gas-phase reaction ZrI → Zr + I; a collision-limit estimate on ωB97M-V//PBE0-D3(BJ) (remark: not checked against measurements; spin-orbit coupling is treated only roughly; a ground state's spin is unsure); maximum possible log10 k∞ at 200 °C, k∞ in s⁻¹: -18.9; maximum possible log10 k∞ at 300 °C, k∞ in s⁻¹: -13.1; maximum possible log10 k∞ at 400 °C, k∞ in s⁻¹: -9.0
gas-phase reaction SiH3(CH2Ph) → SiH3 + CH2Ph; a collision-limit estimate on r2SCAN-D4//PBE0-D3(BJ) (remark: not checked against measurements); maximum possible log10 k∞ at 200 °C, k∞ in s⁻¹: -12.4; maximum possible log10 k∞ at 300 °C, k∞ in s⁻¹: -7.0; maximum possible log10 k∞ at 400 °C, k∞ in s⁻¹: -3.2
the gas-phase reaction SbMe2 → SbMe + Me; a collision-limit estimate on ωB97M-V//PBE0-D3(BJ) (remark: not checked against measurements); maximum possible log10 k∞ at 200 °C, k∞ in s⁻¹: -7.7; maximum possible log10 k∞ at 300 °C, k∞ in s⁻¹: -3.3; maximum possible log10 k∞ at 400 °C, k∞ in s⁻¹: -0.3
gas-phase reaction GeH2(NCMe) → GeH2 + MeCN, NCMe: acetonitrile; a collision-limit estimate on ωB97M-V//PBE0-D3(BJ) (remark: not checked against measurements); maximum possible log10 k∞ at 200 °C, k∞ in s⁻¹: 9.2; maximum possible log10 k∞ at 300 °C, k∞ in s⁻¹: 10.4; maximum possible log10 k∞ at 400 °C, k∞ in s⁻¹: 11.2
the gas-phase reaction [Al(OH)3]2 → 2 Al(OH)3; a collision-limit estimate on CCSD(T)//PBE0-D3(BJ) (remark: not checked against measurements); maximum possible log10 k∞ at 200 °C, k∞ in s⁻¹: -8.8; maximum possible log10 k∞ at 300 °C, k∞ in s⁻¹: -4.1; maximum possible log10 k∞ at 400 °C, k∞ in s⁻¹: -0.8
gas-phase reaction GeCpCl3 → GeCl3 + Cp; a collision-limit estimate on r2SCAN-D4//PBE0-D3(BJ) (remark: not checked against measurements); maximum possible log10 k∞ at 200 °C, k∞ in s⁻¹: -5.1; maximum possible log10 k∞ at 300 °C, k∞ in s⁻¹: -0.8; maximum possible log10 k∞ at 400 °C, k∞ in s⁻¹: 2.3
gas-phase reaction WI2 → WI + I; a collision-limit estimate on r2SCAN-D4//PBE0-D3(BJ) (remark: not checked against measurements); maximum possible log10 k∞ at 200 °C, k∞ in s⁻¹: -18.0; maximum possible log10 k∞ at 300 °C, k∞ in s⁻¹: -12.1; maximum possible log10 k∞ at 400 °C, k∞ in s⁻¹: -8.0
gas-phase reaction PbF4 → PbF3 + F; a collision-limit estimate on CCSD(T)//PBE0-D3(BJ) (remark: not checked against measurements); maximum possible log10 k∞ at 200 °C, k∞ in s⁻¹: -16.1; maximum possible log10 k∞ at 300 °C, k∞ in s⁻¹: -10.2; maximum possible log10 k∞ at 400 °C, k∞ in s⁻¹: -6.1
gas-phase reaction AlBr3(thf) → AlBr3 + THF, thf: tetrahydrofuran; a collision-limit estimate on ωB97M-V//PBE0-D3(BJ) (remark: not checked against measurements); maximum possible log10 k∞ at 200 °C, k∞ in s⁻¹: 1.9; maximum possible log10 k∞ at 300 °C, k∞ in s⁻¹: 4.8; maximum possible log10 k∞ at 400 °C, k∞ in s⁻¹: 6.9
gas-phase reaction Zr(CH2Ph)Cl3 → ZrCl3 + CH2Ph; a collision-limit estimate on CCSD(T)//PBE0-D3(BJ) (remark: not checked against measurements); maximum possible log10 k∞ at 200 °C, k∞ in s⁻¹: -10.4; maximum possible log10 k∞ at 300 °C, k∞ in s⁻¹: -5.2; maximum possible log10 k∞ at 400 °C, k∞ in s⁻¹: -1.6
gas-phase reaction [LaF3]2 → 2 LaF3; a collision-limit estimate on CCSD(T)//PBE0-D3(BJ) (remark: not checked against measurements); maximum possible log10 k∞ at 200 °C, k∞ in s⁻¹: -6.6; maximum possible log10 k∞ at 300 °C, k∞ in s⁻¹: -2.2; maximum possible log10 k∞ at 400 °C, k∞ in s⁻¹: 0.9
gas-phase reaction [ZnMe(OH)]2 → 2 ZnMe(OH); a collision-limit estimate on r2SCAN-D4//PBE0-D3(BJ) (remark: not checked against measurements); maximum possible log10 k∞ at 200 °C, k∞ in s⁻¹: 2.9; maximum possible log10 k∞ at 300 °C, k∞ in s⁻¹: 5.5; maximum possible log10 k∞ at 400 °C, k∞ in s⁻¹: 7.4
gas-phase reaction [CuEt]2 → 2 CuEt; a collision-limit estimate on ωB97M(2)//PBE0-D3(BJ) (remark: not checked against measurements; the dimer is a loose pair); maximum possible log10 k∞ at 200 °C, k∞ in s⁻¹: 3.5; maximum possible log10 k∞ at 300 °C, k∞ in s⁻¹: 6.2; maximum possible log10 k∞ at 400 °C, k∞ in s⁻¹: 8.1
gas-phase reaction [Ti(NCO)4]2 → 2 Ti(NCO)4; a collision-limit estimate on r2SCAN-D4//PBE0-D3(BJ) (remark: not checked against measurements; at the collision or kT/h limit); maximum possible log10 k∞ at 200 °C, k∞ in s⁻¹: 13.0; maximum possible log10 k∞ at 300 °C, k∞ in s⁻¹: 13.1
gas-phase reaction P(iPr)3 → P(iPr)2 + iPr; a collision-limit estimate on ωB97M-V//PBE0-D3(BJ) (remark: not checked against measurements); maximum possible log10 k∞ at 200 °C, k∞ in s⁻¹: -10.0; maximum possible log10 k∞ at 300 °C, k∞ in s⁻¹: -4.6; maximum possible log10 k∞ at 400 °C, k∞ in s⁻¹: -0.9
gas-phase reaction [GeF2]2 → 2 GeF2; a collision-limit estimate on ωB97M(2)//PBE0-D3(BJ) (remark: not checked against measurements); maximum possible log10 k∞ at 200 °C, k∞ in s⁻¹: 8.5; maximum possible log10 k∞ at 300 °C, k∞ in s⁻¹: 10.1; maximum possible log10 k∞ at 400 °C, k∞ in s⁻¹: 11.2
gas-phase reaction [Sr(NH2)2]2 → 2 Sr(NH2)2; a collision-limit estimate on CCSD(T)//PBE0-D3(BJ) (remark: not checked against measurements); maximum possible log10 k∞ at 200 °C, k∞ in s⁻¹: -14.9; maximum possible log10 k∞ at 300 °C, k∞ in s⁻¹: -9.0; maximum possible log10 k∞ at 400 °C, k∞ in s⁻¹: -4.9
gas-phase reaction [Ti(NHMe)4]2 → 2 Ti(NHMe)4; a collision-limit estimate on ωB97M(2)//PBE0-D3(BJ) (remark: not checked against measurements); maximum possible log10 k∞ at 200 °C, k∞ in s⁻¹: 8.9; maximum possible log10 k∞ at 300 °C, k∞ in s⁻¹: 11.3; maximum possible log10 k∞ at 400 °C, k∞ in s⁻¹: 12.9
the gas-phase reaction AgCl(NMe3) → AgCl + NMe3; a collision-limit estimate on ωB97M-V//PBE0-D3(BJ) (remark: not checked against measurements); maximum possible log10 k∞ at 200 °C, k∞ in s⁻¹: 4.3; maximum possible log10 k∞ at 300 °C, k∞ in s⁻¹: 6.6; maximum possible log10 k∞ at 400 °C, k∞ in s⁻¹: 8.3
gas-phase reaction LaCl3(NH3) → LaCl3 + NH3; a collision-limit estimate on PBE0-D3(BJ) (remark: not checked against measurements); maximum possible log10 k∞ at 200 °C, k∞ in s⁻¹: 4.5; maximum possible log10 k∞ at 300 °C, k∞ in s⁻¹: 6.7; maximum possible log10 k∞ at 400 °C, k∞ in s⁻¹: 8.3
gas-phase reaction GaMeCl2 → GaMeCl + Cl; a collision-limit estimate on PBE0-D3(BJ) (remark: not checked against measurements); maximum possible log10 k∞ at 200 °C, k∞ in s⁻¹: -29.6; maximum possible log10 k∞ at 300 °C, k∞ in s⁻¹: -21.5; maximum possible log10 k∞ at 400 °C, k∞ in s⁻¹: -15.8
gas-phase reaction Mg(CF3)2 → Mg(CF3) + CF3; a collision-limit estimate on PBE0-D3(BJ) (remark: not checked against measurements); maximum possible log10 k∞ at 200 °C, k∞ in s⁻¹: -8.3; maximum possible log10 k∞ at 300 °C, k∞ in s⁻¹: -3.6; maximum possible log10 k∞ at 400 °C, k∞ in s⁻¹: -0.3
the gas-phase reaction SiF3(SH) → SiF3 + SH; a collision-limit estimate on CCSD(T)//PBE0-D3(BJ) (remark: not checked against measurements); maximum possible log10 k∞ at 200 °C, k∞ in s⁻¹: -26.8; maximum possible log10 k∞ at 300 °C, k∞ in s⁻¹: -19.1; maximum possible log10 k∞ at 400 °C, k∞ in s⁻¹: -13.7
gas-phase reaction Pb(OtBu)2 → Pb(OtBu) + OtBu; a collision-limit estimate on CCSD(T)//PBE0-D3(BJ) (remark: not checked against measurements); maximum possible log10 k∞ at 200 °C, k∞ in s⁻¹: -11.8; maximum possible log10 k∞ at 300 °C, k∞ in s⁻¹: -6.3; maximum possible log10 k∞ at 400 °C, k∞ in s⁻¹: -2.3